Simulation summary

compound & system & method & remark & E_ads for reactive adsorption from the gas phase (negative if exothermic) [eV] \\
\hline
HfCp2Me2 adsorbed on dried amorphous SiO2, with strained, exposed Si and 1.4 free OH per nm² & coverage 0.69 per nm², reacted: split into HfC11H13 (on O) and CH3 (on Si), 1 Hf-C bond opened & r2SCAN+rVV10 & this method missed its lab check; one small patch, and a learned potential made the glass; the surface is metastable, as it has a lower form; other products may be lower & -4.17 \\
benzaldehyde adsorbed on Si(100)-(2×1), with one H on each dimer atom & coverage 0.85 per nm², reacted: C7H7O (with H from the surface, on Si) & rev-vdW-DF2//r2SCAN+rVV10 & not checked against measurements; other products may be lower & -1.61 \\
adsorbed SiCl4 on bare amorphous HfO2 & coverage 0.84 per nm², reacted: split into SiCl2 (on O) and 2 × Cl (on Hf), 2 Si-Cl bonds opened & r2SCAN+rVV10 & not checked against measurements; one small patch, and a learned potential made the glass; other products may be lower & -3.28 \\
GaEt3 adsorbed on bare Ru(0001) & coverage 0.99 per nm², reacted: split into GaC2H5 (on Ru) and 2 × C2H5 (on Ru), 2 Ga-C bonds opened & rev-vdW-DF2 & the same calculation in r2SCAN+rVV10 missed its lab check; other products may be lower & -3.21 \\
SiH2Cl2 adsorbed on the clean β-Si3N4(0001) surface & coverage 0.67 per nm², reacted: split into SiH2Cl (on N and Si) and Cl (on Si), 1 Si-Cl bond opened & ωB97M-V//r2SCAN+rVV10 & not checked against measurements; the surface is metastable, as it has a lower form; other products may be lower & -4.13 \\
TiCl4 adsorbed on bare TiN(111), ending in Ti & coverage 1.08 per nm², reacted: split into TiCl (on Ti) and 3 × Cl (on Ti), 3 Ti-Cl bonds opened & r2SCAN+rVV10 & this method missed its lab check; the slab's magnetism is unchecked; the slab's magnetism is probably much exaggerated; other products may be lower & -6.02 \\
AlCl3 on the GaN(10-10) surface, terminated by F on the outermost Ga and H on the outermost N, one per atom & coverage 1.01 per nm², reacted: split into AlFCl2 (with F from the surface, on F) and Cl (on Ga), 1 Al-Cl bond opened & HSE06-D3//r2SCAN+rVV10 & not checked against measurements; counts from the monomer, though the vapour can be largely dimers; other products may be lower & -2.42 \\
SiH(NMe2)3 adsorbed on bare anatase TiO2(101) & coverage 0.86 per nm², reacted: its Si on 1 O, rearranged, and in the adsorbate 1 Si-H bond opened and 1 N-H bond formed & RPBE-D3//r2SCAN+rVV10 & not checked against measurements; electrons probably enter the slab's conduction band, so it's sensitive to the cell and method; other products may be lower & -1.82 \\
SiH2Cl2 adsorbed on bare hexagonal La2O3(0001) & coverage 0.83 per nm², reacted: split into SiH2Cl (on La and O) and Cl (on La), 1 Si-Cl bond opened & rev-vdW-DF2//r2SCAN+rVV10 & not checked against measurements; other products may be lower & -2.05 \\
SiH(NMe2)3 adsorbed on amorphous InGaZnO4 with 6.9 OH per nm² & coverage 0.86 per nm², reacted: split into SiC6H18N3 (on O) and H (on Ga), 1 Si-H bond opened & rev-vdW-DF2//r2SCAN+rVV10 & not checked against measurements; one small patch, and a learned potential made the glass; the surface is metastable, as it has a lower form; other products may be lower & -1.98 \\
TaCl5 adsorbed on fluorinated wurtzite ZnO(10-10), with 11.9 F per nm² & coverage 0.75 per nm², reacted: split into TaCl4 (on F, O and Zn) and Cl (on Zn), 1 Ta-Cl bond opened & ωB97M-V//r2SCAN+rVV10 & not checked against measurements; the surface is metastable, as it has a lower form; other products may be lower & -2.65 \\
TiCl4-adsorbed hydroxylated m-ZrO2 (001) surface, 7.5 bridging OH groups/nm² & coverage 0.93 per nm², reacted: split into TiCl3 (on O and Zr) and Cl (on Zr), 1 Ti-Cl bond opened & HSE06-D3//r2SCAN+rVV10 & not checked against measurements; other products may be lower & -2.44 \\